Calculated properties

According to harmonic transition-state theory on RPBE//rev-vdW-DF2, the reaction Co(tmeda)* → Co* + tmeda* on Si-terminated CoSi2(111) precovered with 16.1 Si per nm² (1.12 nm² cell, tmeda: tetramethylethylenediamine) has a log₁₀ of the forward rate constant kf (s⁻¹) at 200 °C of 3.6, a log₁₀ of the forward rate constant kf (s⁻¹) at 300 °C of 5.3, a log₁₀ of the forward rate constant kf (s⁻¹) at 400 °C of 6.5 and a log10 of the reverse rate constant in s⁻¹ at 300 °C, per site at unit coverages of 13.1.

At the r2SCAN on r2SCAN+rVV10 geometries level, an S atom (in CH3O3S; bonded to 3 O and C) of reacted MeSO3H (split into CH3O3S (on Ru) and H (on O)) on 0.25 ML O(hcp)/Ru(0001)-(2×2) (at a coverage of 0.99/nm²) (remark: other products may be lower) shows a ground-state Bader charge of S of 3.15 e, a final-state Bader charge of S, including the core-hole charge of 2.25 e and a gain in QTAIM electron population of the adsorbate due to the core hole (exaggerates the charge transfer) of 0.44.

At the r2SCAN+rVV10 level, one CH4 molecule in a-SiO₂ (1 OH per 6 Si, Si₃₆O₇₅H₆ supercell) (guest at the saddle point, in the migration bottleneck of one glass model, centred 0.54 Å from the nearest atom before gas insertion, tightest contact H to O 2.27 Å) (remark: the glass is a bond-switching model) shows an ω_harm of the guest (7th highest mode, fixed host) of 1330 cm^-1, an ω_harm of the guest (8th highest mode, fixed host) of 1320 cm^-1, an ω_harm of the guest (9th highest mode, fixed host) of 1320 cm^-1, an ω_harm of the guest (10th highest mode, fixed host) of 360 cm^-1, an ω_harm of the guest (11th highest mode, fixed host) of 310 cm^-1 and an ω_harm of the guest (12th highest mode, fixed host) of 250 cm^-1.

At the r2SCAN+rVV10 level, a surface Ir atom (bonded to 9 Ir, and to Br of the adsorbate; 1.2 Å below the adsorbate-free surface's top heavy atom; one of 2 alike) beside reacted HBr (split into Br (on Ir) and H (on O)) on (111) surface of iridium with 25% of its fcc hollows occupied by oxygen in a 2×2 superstructure (at a coverage of 0.98/nm²) (remark: other products may be lower) shows a shortest Ir–Ir bond length of 2.68 Å, a length of the longest iridium–iridium bond of 2.80 Å and a length of the Ir-Br bond to the adsorbed species of 2.57 Å.

According to TASK on r2SCAN geometries, SnO2 (P42/mnm) with Sb on 4.17% of the Sn sites (1.1×10²¹ cm⁻³) (periodic array of neutral dopants, at the undoped r2SCAN lattice, no spin-orbit coupling) (remark: not checked against measurements; the Fermi level is uncertain) has a height of the Fermi level above the conduction band bottom of 1.194 eV.

At the LAK on r2SCAN geometries level, an O atom (bonded to 3 In and 1 Zn at 1.92 to 2.33 Å) in low-density a-InGaZnO₄ (ρ = 5.53 g/cm³) (quenched structure 8, no defects) (remark: such values missed their lab check; a learned potential made the glass; the sign means little, as η is near 1) shows an electric quadrupole coupling constant C_Q of the O-17 nucleus of -1.80 MHz.

According to PBE0-D3(BJ), gaseous SbBr has a Sb-Br bond length (central atom to ligand) of 2.485 Å, an intrinsic atomic orbital charge on the central Sb of 0.26 e and a net Bader charge on the Sb center of 0.47 e.

According to RPBE, Bi3 cluster on W(110) (unreacted adsorbed state) (remark: the same calculation in r2SCAN+rVV10 missed its lab check) has an energy of the heaped or upright form less the flat-lying form of 3.01 eV.

According to transition-state theory on HSE06-D3(BJ)//r2SCAN+rVV10, the reaction Ru(EtCp)* + H2 → RuH* + EtCpH on hydroxylated monoclinic ZrO2(-111), with 4.5 bridging OH per nm², carrying the product of O-H* + Ru(EtCp)2 → O-Ru(EtCp)* + EtCpH (1.33 nm² supercell, gas pressure 10 Pa) (remark: not checked against measurements; the precursor's own reaction is doubtful) has an Arrhenius activation energy for desorption of the gaseous product at 250 °C of 2.74 eV and a log10(k_des/s⁻¹) of the gaseous product at 250 °C of -7.4.

According to PBEsol on r2SCAN+rVV10 geometries, the Ruddlesden-Popper phase Ba₂HfO₄ (I4/mmm phase under -2% (001) epitaxial strain, Ruddlesden-Popper aristotype axes chosen so that a ≤ b) (remark: not checked against measurements) has an average a-axis dynamical effective charge of barium of 2.62 e, a mean Born effective charge Z*bb of Ba of 2.62 e, a site-averaged BEC of Ba along c of 2.92 e, an average a-axis dynamical effective charge of hafnium of 5.84 e, a mean Born effective charge Z*bb of Hf of 5.84 e and a site-averaged BEC of Hf along c of 4.89 e.

According to PBEsol on rescaled r2SCAN geometries, a free-standing (100) nanofilm (thickness 0.52 nm) of NbAs [I4₁md] ([001] transport, 3 ML slab, 300 K) (remark: not checked against measurements) has a ballistic conductance per unit width G/W of 1.88 G₀/nm, a ballistic conductance per unit cross-sectional area of 0.283 ×10¹⁵ S/m², an area-normalized ballistic conductance relative to bulk of 12.7, an electrical conductivity normalized to the bulk value for the same constant relaxation time of 7.51 and a relative contribution of the majority spin channel to the total ballistic conductance of 55 %.

At the DFT-r2SCAN level, SiC [P6₃mc] (4H phase, isotropic in-plane tensile strain in (0001), relaxed along the plane normal) shows a lowest Christoffel eigenvalue ρv² over all propagation directions (16% biaxial strain) of 72.5 GPa.

At the r2SCAN+rVV10 level, a (10-10) slab in vacuum with 6 cation layers cleaved from bulk wurtzite AlN (space group P6_3mc) (uncapped, lattice free to relax in plane, pre-relaxation areas) (remark: this method missed its lab check) shows a Δd_1,2/d_bulk (cation layers counted from the surface, average of both surfaces) of -3.1 %, a Δd_2,3/d_bulk (cation layers counted from the surface, average of both surfaces) of -0.8 % and a Δd_3,4/d_bulk (cation layers counted from the surface, average of both surfaces) of -0.5 %.

At the RPBE on rescaled r2SCAN geometries level, a free-standing (111) nanofilm (thickness 4.04 nm) of NiSi₂ [Fm-3m] (39 atomic planes, Si termination top and bottom, bulk-truncated d12(Si–Ni) = 0.78 Å, 300 K, I ∥ [10-1]) (remark: not checked against measurements) shows a width-normalized ballistic conductance at ΔEF = -0.2 eV of 23.2 G₀/nm, a width-normalized ballistic conductance at ΔEF = -0.1 eV of 24.9 G₀/nm, a width-normalized ballistic conductance at ΔEF = +0.1 eV of 28.5 G₀/nm and a width-normalized ballistic conductance at ΔEF = +0.2 eV of 29.9 G₀/nm.

At the LDA on r2SCAN+rVV10 geometries level, a free-standing (111) slab of nonpolar orthorhombic (Pbcn) Hf₀.₅Zr₀.₅O₂ with 5 cation layers (indexed with a = 4.9 Å, b = 5.7 Å, c = 5.2 Å, alternating Hf/Zr layers, coverage of 2 H₂O per 48 Å² surface cell on each side) (remark: the same calculation in r2SCAN+rVV10 missed its lab check) shows a surface formation energy (mean of both faces, relative to the crystal and free H2O at 0 K) of 0.1 J m-2 and an energy of adsorption on the initially bare film, per H₂O (negative when energetically favoured) of -2.143 eV.

According to r2SCAN+rVV10, Cr-substituted m-phase Hf₀.₅Zr₀.₅O₂ (P21/c) with a Cr cation fraction of 18.8% and a compensating O-vacancy fraction of 4.69% (zero stress, one Hf₁₃Zr₁₃Cr₆O₆₁ special quasirandom structure (SQS)) (remark: the atoms moved further after the cell was relaxed, which leaves some stress) has a monoclinic angle of 98.7 degrees, a cell volume divided by the number of cation sites of 33.82 Å³ and an overall spin moment of the cell obtained from a parallel-spin initial guess of 18 Bohr magnetons.